Formula & Symmetry & Functional & Result \\
\hline
RaHfF6 & No. 166 & r2SCAN shifted to the HSE06 gap & photon energy at which the direct absorption coefficient reaches 1 μm⁻¹ 9.56 eV; calculated absorption threshold measured from the band-gap energy 0.38 eV; photon energy at which the direct absorption coefficient reaches 10 μm⁻¹ 9.85 eV; 589 nm absorption coefficient due to k-conserving transitions 0.00 per μm; ideal solar cell efficiency η (thickness L = 0.5 μm, direct absorption) 0.0 % \\
SrHfN2 & No. 122 & r2SCAN & VB1–VB2 splitting 0.00 eV \\
MgHf2Zn6 & P6/mmm & r2SCAN & optical dielectric constant (real part, 633 nm) -2.5; imaginary dielectric function ε2(633 nm) 21 \\
YV6Sn4 & No. 166 & r2SCAN & magnetic moment 0.00 μB/atom \\
Nb2V3Mo3 & No. 71 & r2SCAN & bare intraband plasma frequency ħω_p 6.45 eV; minimum unscreened plasma energy over polarizations 5.21 eV; energy of the lowest plasmon mode 11.25 eV; plasmonic quality factor −ε1/ε2 at 633 nm 0.17; opaque-surface solar absorptance α_sol 32 %; VLT (10 nm film) 15 % \\
(C6H6O2)(C10H2N4) & P-1 & r2SCAN+rVV10 & elastic modulus c45 -1.4 GPa; elastic modulus c46 1.6 GPa; elastic modulus c56 -0.6 GPa \\
Rb2AuH & Cmcm & HSE06 & calculated smallest valence-to-conduction band separation at the same k-point 0.57 eV; calculated band gap with SOC 0.62 eV; calculated spin-orbit-corrected direct band-gap energy 0.62 eV \\
BaCaGeO4 & No. 11 & r2SCAN shifted to the HSE06 gap & photon energy at which the direct absorption coefficient reaches 1 μm⁻¹ 5.55 eV; calculated absorption threshold measured from the band-gap energy 0.08 eV; photon energy at which the direct absorption coefficient reaches 10 μm⁻¹ 6.69 eV; 589 nm absorption coefficient due to k-conserving transitions 0.00 per μm; ideal solar cell efficiency η (thickness L = 0.5 μm, direct absorption) 0.0 % \\